Simulation summary

cubic rubidium chloride (100) grown on trigonal silicon nitride (10-10)
functional: r2SCAN+rVV10 with HSE06 band edges
valence offset (film less substrate): -1.49 eV
conduction offset (film less substrate): -1.34 eV